DFT results

Ga₂Al₂BP₅ (space group R3m, No. 160), fixed Ga₂Al₂BAs₅ cell; PET-OMAD-S (machine-learned potential) (remark: without LO-TO splitting); highest zone-center phonon frequency 644 cm-1